amorphous InGaZnO4, O atom (neighbours Ga at 1.93 Å (which has 6 O), In at 2.16 Å (5 O), In at 2.19 Å (5 O)), defect-free, quenched sample 4, 1 eV broadening, energy scale calibrated to ZnO's measured peak
functional: LAK with a full core hole on r2SCAN geometries
remark: not checked against measurements; a learned potential made the glass
peak cross-section of the O K-edge absorption (1st of 3 peaks): 0.68 Mb
peak cross-section of the O K-edge absorption (2nd of 3 peaks): 1.00 Mb
peak cross-section of the O K-edge absorption (3rd of 3 peaks): 0.88 Mb

cyclopentadienyl adsorbates on rhodium (211), surface cell area 1.78 nm²
functional: rev-vdW-DF2
work function (2.2 per nm²): 3.97 eV
mean Bader charge per adsorbate (2.2 per nm²): -0.23 e
work function (2.8 per nm²): 3.84 eV
mean Bader charge per adsorbate (2.8 per nm²): -0.27 e
work function (3.4 per nm²): 3.78 eV
mean Bader charge per adsorbate (3.4 per nm²): -0.28 e

gaseous PtCl3, name: platinum trichloride
functional: ωB97X-D3(BJ)
harmonic wavenumber (mode 1 of 6 in ascending order): 30 cm-1
harmonic wavenumber (mode 2 of 6 in ascending order): 118 cm-1
harmonic wavenumber (mode 3 of 6 in ascending order): 147 cm-1
harmonic wavenumber (mode 4 of 6 in ascending order): 413 cm-1
harmonic wavenumber (mode 5 of 6 in ascending order): 424 cm-1
harmonic wavenumber (mode 6 of 6 in ascending order): 425 cm-1

surface reaction Ta(CH2)(CH3)2Cl2_ads → Ta(CH3)2Cl2_ads + CH2_ads on Al3Ta(110), Al termination
functional: rev-vdW-DF2
remark: this method puts whole depositions too far uphill
reaction energy (each species adsorbed separately): -0.58 eV

TiN(111) surface with a full O monolayer at bulk-continuation N sites, one in three O present as O-H, reaction O-H* + MoO2Br2 → O-MoOBr2(OH)*, 0.93 nm² supercell
functional: RPBE//r2SCAN+rVV10
remark: r2SCAN+rVV10 missed its lab check on barriers; crowded by its periodic images; the adsorbed molecule is an ion
activation barrier (from the adsorbed state): 0.17 eV

GaN (P63mc), wurtzite structure, in compression along [2-1-10], other stresses relaxed
functional: GGA-PBEsol
remark: past the first instability in r2SCAN
true compressive stress (at 27% compressive strain): 135.6 GPa
true compressive stress (at 28% compressive strain): 112.2 GPa

amorphous 5:1:3 indium-gallium-zinc oxide, In atom (neighbours O at 2.11, 2.17, 2.17, 2.18, 2.29 and 2.32 Å; nearest metal Zn at 3.25 Å; 5.1 Å from the defect) at an O vacancy (charge +1; the missing O was bonded to 3 In and 1 Zn; nearest metals In at 1.9 Å, In at 2.1 Å, In at 2.7 Å, Zn at 2.7 Å and In at 3.6 Å)
functional: LAK on r2SCAN geometries
remark: not checked against measurements; a learned potential made the glass; it may ionize in a larger cell; the isotropic part lacks core polarization; this form is never the stable one in HSE06
isotropic ¹¹⁵In hyperfine coupling: 61.3 MHz
principal ¹¹⁵In hyperfine value (smallest in size): 59.0 MHz
principal ¹¹⁵In hyperfine value (middle in size): 59.2 MHz
principal ¹¹⁵In hyperfine value (largest in size): 65.6 MHz

HCl adsorbed on bare RuAl(110), coverage 1.00 per nm², intact
functional: r2SCAN+rVV10
remark: this method missed its lab check; at best metastable, as a reacted form is lower in r2SCAN+rVV10
adsorption energy (negative if bound): -0.49 eV